Simulation summary

DD-PBE0 on HSE06 geometries gives C on Si's site next to a vacancy of O in alpha-quartz SiO2 (P3221) (charge +1, spin 1/2, about C1 symmetry, nucleus: O with 1 C at 1.28 Å and 1 Si at 1.71 Å, 3.62 Å from the atom with the most spin) (remark: this charge is never the stable one) a ¹⁷O A_iso of -5.41 MHz, a ¹⁷O anisotropic hfi parameter (A∥ − a)/2 of -1.12 MHz, a ¹⁷O NQCC of -9.33 MHz and a spin density integrated over the atom's Voronoi cell of 0.015 electrons.
PBEsol on HSE06 geometries predicts that an As-on-Al substitution (As_Al) in α-Al₂O₃ (charge +1, spin 1/2, about C3 symmetry, nucleus: O with 4 Al at 1.86 to 1.98 Å, 4.17 Å from the atom with the most spin, mean of 3 alike) (remark: this charge is never the stable one) has a ¹⁷O A_iso of -4.72 MHz, a ¹⁷O anisotropic hfi parameter (A∥ − a)/2 of -1.22 MHz, a ¹⁷O NQCC of 2.10 MHz and a spin density integrated over the atom's Voronoi cell of 0.008 electrons.
r²SCAN on HSE06 geometries gives the H-B pair (Hᵢ–B_Si) in Si₂N₂O (Cmc2₁) (charge -1, spin 1/2, about C1 symmetry, nucleus: O with 2 Si at 1.62 Å, 2.49 Å from the atom with the most spin) (remark: this charge is never the stable one; in a test radical the isotropic part was over 25% off the all-electron value) a ¹⁷O A_iso of -16.0 MHz and a ¹⁷O anisotropic hfi parameter (A∥ − a)/2 of -3.52 MHz.
r²SCAN on HSE06 geometries predicts that the H-Ti pair (Hᵢ–Ti_Hf) in monoclinic HfO₂ (charge 0, spin 1/2, about C1 symmetry, nucleus: O with 1 Ti at 2.09 Å and 3 Hf at 2.12 to 2.22 Å, 2.09 Å from the atom with the most spin) (remark: in a test radical the isotropic part was over 25% off the all-electron value) has a ¹⁷O A_iso of -1.07 MHz and a ¹⁷O anisotropic hfi parameter (A∥ − a)/2 of -3.78 MHz.
r²SCAN on HSE06 geometries predicts that an oxygen divacancy (V_O–V_O) in hexagonal GeO₂ (charge -1, spin 1/2, about C2 symmetry, nucleus: O with 2 Ge at 1.72 to 1.82 Å, 3.78 Å from the atom with the most spin, mean of 2 alike) (remark: in a test radical the isotropic part was over 25% off the all-electron value) has a ¹⁷O A_iso of -36.1 MHz and a ¹⁷O anisotropic hfi parameter (A∥ − a)/2 of -3.75 MHz.
DD-PBE0 on HSE06 geometries predicts that interstitial O (Oᵢ) in hexagonal La₂O₃ (P3̄m1) (charge +1, spin 1/2, about Ci symmetry, nucleus: O with 4 La at 2.38 to 2.41 Å and 1 O at 2.60 Å, 2.6 Å from the atom with the most spin, mean of 2 alike) (remark: this charge is never the stable one) has a ¹⁷O A_iso of -4.39 MHz, a ¹⁷O anisotropic hfi parameter (A∥ − a)/2 of -5.73 MHz, a ¹⁷O NQCC of -0.41 MHz and a spin density integrated over the atom's Voronoi cell of 0.032 electrons.
PBEsol on HSE06 geometries gives an interstitial F atom (Fᵢ) in InGaZnO₄ (P2/m) (Ga and Zn ordered in rows, charge 0, spin 1/2, about Cs symmetry, nucleus: O with 2 Ga at 1.81 to 2.00 Å, with the most spin) a ¹⁷O A_iso of -20.4 MHz, a ¹⁷O anisotropic hfi parameter (A∥ − a)/2 of -76.4 MHz, a ¹⁷O NQCC of -6.40 MHz and a spin density integrated over the atom's Voronoi cell of 0.479 electrons.
HSE06 predicts that a B-on-Si substitution (B_Si) in HfSiO₄ (I4₁/amd) (charge +1, spin 1, about C2v symmetry, nucleus: O with 1 B at 1.41 Å and 2 Hf at 2.17 to 2.28 Å, 2.46 Å from the atom with the most spin, mean of 2 alike) (remark: a lower, rearranged state exists) has a ¹⁷O A_iso of -4.83 MHz, a ¹⁷O anisotropic hfi parameter (A∥ − a)/2 of 4.51 MHz, a ¹⁷O NQCC of -4.16 MHz, an EFG asymmetry parameter η of 0.61, a spin density integrated over the atom's Voronoi cell of 0.101 electrons and a s-projected spin magnetization within the atom's PAW sphere of 0.002 electrons.
PBEsol on HSE06 geometries predicts that Sb on Hf's site in HfZrO4 (Pc) (polar orthorhombic phase, Hf and Zr in alternate (001) planes, charge -2, spin 1/2, about C1 symmetry, nucleus: O with 2 Zr at 2.11 to 2.16 Å, 1 Hf at 2.19 Å and 1 Sb at 2.36 Å, 5.43 Å from the atom with the most spin) (remark: this charge is never the stable one; a lower, rearranged state exists) has a ¹⁷O A_iso of -9.01 MHz, a ¹⁷O anisotropic hfi parameter (A∥ − a)/2 of -0.53 MHz, a ¹⁷O NQCC of -0.66 MHz and a spin density integrated over the atom's Voronoi cell of 0.007 electrons.
HSE06 predicts that the O-Al pair (Oᵢ–Al_Ga) in monoclinic Ga₂O₃ (charge -1, spin 1/2, on the Ga site with 6 O at a mean 2.00 Å, about C1 symmetry, nucleus: O with 3 Ga at 1.87 to 1.93 Å and 1 O at 2.13 Å, 2.13 Å from the atom with the most spin) (remark: this charge is never the stable one) has a ¹⁷O A_iso of -50.1 MHz, a ¹⁷O anisotropic hfi parameter (A∥ − a)/2 of -29.4 MHz, a ¹⁷O NQCC of 2.91 MHz, an EFG asymmetry parameter η of 0.19, a spin density integrated over the atom's Voronoi cell of 0.162 electrons and a s-projected spin magnetization within the atom's PAW sphere of 0.007 electrons.
PBEsol on HSE06 geometries predicts that a Fe-on-Ti substitution (Fe_Ti) in rutile (TiO₂) (charge +1, spin 3/2, about C2v symmetry, nucleus: O with 2 Ti at 1.91 Å and 1 Fe at 2.04 Å, 2.04 Å from the atom with the most spin) (remark: this charge is never the stable one; the ground state is unsure) has a ¹⁷O A_iso of 0.05 MHz, a ¹⁷O anisotropic hfi parameter (A∥ − a)/2 of 0.48 MHz, a ¹⁷O NQCC of -3.77 MHz and a spin density integrated over the atom's Voronoi cell of -0.008 electrons.